Computed values

crystal & system & theory & remark & initial-state In 1s binding-energy shift (relative to its element's mean in the defect-free film) [eV] & initial-state In 1s binding-energy shift (relative to the same atom without the defect) [eV] \\
\hline
a-InZnO (In:Zn = 1:1) & In atom (bonded to 4 O; 3.73 Å from the defect) at interstitial H (charge -1; as H on metal; nearest metals In at 1.8 Å, In at 2.7 Å, Zn at 2.9 Å, In at 2.9 Å and Zn at 3.5 Å) & r²SCAN & not checked against measurements; a learned potential made the glass; the structure isn't a minimum in HSE06; usually not the lowest form at this charge; without the cell's charged background, about 0.2 eV higher per unit of positive charge; with the core hole its sign may differ & 0.02 & 0.02 \\
amorphous indium gallium zinc oxide with an atomic ratio of In:Ga:Zn = 10:1:1 & In atom (bonded to 5 O; 3.13 Å from the defect) at interstitial H (charge -1; as H on metal; nearest metals Zn at 1.9 Å, Ga at 2.0 Å, In at 2.1 Å, In at 3.1 Å and In at 3.1 Å) & r²SCAN & not checked against measurements; a learned potential made the glass; usually not the lowest form at this charge; without the cell's charged background, about 0.2 eV higher per unit of positive charge; with the core hole its sign may differ & 0.14 & -0.04 \\
amorphous indium gallium zinc oxide with an atomic ratio of In:Ga:Zn = 3:2:1 & In atom (bonded to 6 O; 2.96 Å from the defect) at interstitial H (charge -1; as a hydroxyl; nearest metals Zn at 2.2 Å, Zn at 2.4 Å, Zn at 2.5 Å, In at 3.0 Å and In at 3.1 Å) & r²SCAN & not checked against measurements; a learned potential made the glass; the structure isn't a minimum in HSE06; it may ionize in a larger cell; metals trap two of the electrons, and in HSE06 such forms are almost never as stable as charge +1; without the cell's charged background, about 0.2 eV higher per unit of positive charge; with the core hole its sign may differ & -0.32 & -0.10 \\
In$_{2}$O$_{3}$ with an amorphous structure & In atom (bonded to 6 O; 3.83 Å from the defect) at interstitial H (charge -1; as a hydroxyl; nearest metals In at 2.7 Å, In at 2.8 Å, In at 2.9 Å, In at 3.2 Å and In at 3.7 Å) & r²SCAN & not checked against measurements; a learned potential made the glass; metals trap two of the electrons, and in HSE06 such forms are almost never as stable as charge +1; without the cell's charged background, about 0.2 eV higher per unit of positive charge; with the core hole its sign may differ & -0.16 & 0.10 \\
amorphous indium gallium zinc oxide with an atomic ratio of In:Ga:Zn = 3:1:1 & In atom (bonded to 6 O; to 5 O without the defect; 2.75 Å from the defect) at interstitial H (charge -1; as a hydroxyl; nearest metals Ga at 2.6 Å, Ga at 2.7 Å, In at 2.7 Å, In at 2.8 Å and In at 3.2 Å) & r²SCAN & not checked against measurements; a learned potential made the glass; metals trap two of the electrons, and in HSE06 such forms are almost never as stable as charge +1; without the cell's charged background, about 0.2 eV higher per unit of positive charge; with the core hole its sign may differ & 0.00 & -0.14 \\
amorphous In-Ga oxide (In:Ga = 3:1) & In atom (bonded to 5 O; to 6 O without the defect; 2.40 Å from the defect) at an O vacancy (charge +2; the missing O was bonded to 4 In; nearest metals In at 2.1 Å, In at 2.2 Å, In at 2.4 Å, In at 2.6 Å and In at 3.5 Å) & r²SCAN & not checked against measurements; a learned potential made the glass; the structure isn't a minimum in HSE06; without the cell's charged background, about 0.2 eV higher per unit of positive charge; with the core hole its sign may differ & -0.09 & -0.03 \\
amorphous indium gallium zinc oxide with an atomic ratio of In:Ga:Zn = 1:3:2 & In atom (with a share of the trapped electrons; neighbours O at 2.20, 2.23, 2.25 and 2.27 Å; nearest metal Ga at 2.69 Å; 4.38 Å from the defect) at interstitial H (charge -1; as a hydroxyl; nearest metals Ga at 2.4 Å, Ga at 2.7 Å, Ga at 2.7 Å, Zn at 2.7 Å and Zn at 2.7 Å) & r²SCAN & not checked against measurements; a learned potential made the glass; metals trap two of the electrons, and in HSE06 such forms are almost never as stable as charge +1; includes a lasting rearrangement of the glass; without the cell's charged background, about 0.2 eV higher per unit of positive charge; with the core hole its sign may differ & 0.45 & 0.66 \\
melt-quenched amorphous InGaZnO$_{4}$ (quench rate 270 K/ps) & In atom (bonded to 5 O and 1 H; to 6 O without the defect; 1.93 Å from the defect) at an O vacancy with one H 3.0 Å away (charge -1; as H on metal; the missing O was bonded to 1 In, 1 Ga and 1 Zn; the metals nearest to the vacant site are Zn at 1.6 Å, In at 2.0 Å, Ga at 2.5 Å, Zn at 3.1 Å and Zn at 3.5 Å) & r²SCAN & not checked against measurements; a learned potential made the glass; it may ionize in a larger cell; metals trap two of the electrons, and in HSE06 such forms are almost never as stable as charge +1; includes a lasting rearrangement of the glass; without the cell's charged background, about 0.2 eV higher per unit of positive charge; with the core hole its sign may differ & 0.22 & 0.58 \\
a-InGaO (In:Ga = 2:1) & In atom (bonded to 5 O; 3.56 Å from the defect) at interstitial H (charge -1; as H on metal; nearest metals In at 1.8 Å, In at 2.3 Å, Ga at 2.5 Å, In at 3.2 Å and Ga at 3.5 Å) & r²SCAN & not checked against measurements; a learned potential made the glass; usually not the lowest form at this charge; without the cell's charged background, about 0.2 eV higher per unit of positive charge; with the core hole its sign may differ & -0.04 & -0.08 \\
amorphous indium gallium zinc oxide with an atomic ratio of In:Ga:Zn = 2:3:1 & In atom (neighbours O at 2.03, 2.09 and 2.10 Å; H at 1.72 Å; nearest metal In at 3.16 Å; 1.72 Å from the defect) at an O vacancy holding two H (charge 0; as two H on metals; the missing O was bonded to 2 In and 1 Ga; nearest metals Ga at 1.8 Å, In at 2.1 Å, In at 2.5 Å, Ga at 3.0 Å and Zn at 3.0 Å) & r²SCAN & not checked against measurements; a learned potential made the glass; with the core hole its sign may differ & 0.32 & 0.34 \\
a-InGaO (In:Ga = 1:1) & In atom (bonded to 5 O; to 6 O without the defect; 3.77 Å from the defect) at an O vacancy with one H 3.3 Å away (charge -1; as H on metal; the missing O was bonded to 1 In and 2 Ga; the metals nearest to the vacant site are In at 1.5 Å, Ga at 1.7 Å, Ga at 2.7 Å, Ga at 3.5 Å and In at 3.7 Å) & r²SCAN & not checked against measurements; a learned potential made the glass; metals trap two of the electrons, and in HSE06 such forms are almost never as stable as charge +1; without the cell's charged background, about 0.2 eV higher per unit of positive charge; with the core hole its sign may differ & -0.28 & 0.14 \\
a-InZnO (In:Zn = 1:2) & In atom (bonded to 5 O; 3.70 Å from the defect) at an O vacancy (charge 0; the missing O was bonded to 3 Zn; nearest metals Zn at 1.5 Å, Zn at 1.7 Å, Zn at 1.7 Å, Zn at 2.9 Å and Zn at 3.2 Å) & r²SCAN & not checked against measurements; a learned potential made the glass; with the core hole its sign may differ & -0.08 & -0.01 \\
amorphous In-Zn oxide (In:Zn = 2:1) & In atom (bonded to 4 O and 1 H; to 6 O without the defect; 1.92 Å from the defect) at interstitial H (charge -1; as H on metal; nearest metals In at 1.9 Å, In at 1.9 Å, In at 2.5 Å, In at 3.1 Å and In at 3.4 Å) & r²SCAN & not checked against measurements; a learned potential made the glass; the structure isn't a minimum in HSE06; usually not the lowest form at this charge; includes a lasting rearrangement of the glass; without the cell's charged background, about 0.2 eV higher per unit of positive charge; with the core hole its sign may differ & 0.26 & 0.35 \\